At the r²SCAN level, a Sn atom occupying a Ga lattice site (Sn_{Ga}) (site 3 of 7) in Ga7P5Sb2 (Cm, No. 8) (1 in 21) shows an a-axis length of 6.968 Å, a cell length b of 4.024 Å, a unit cell dimension c of 23.03 Å, an average bond length at the dopant site (4 nearest neighbors) of 2.663 Å and a change in average atomic volume of 1.734 %.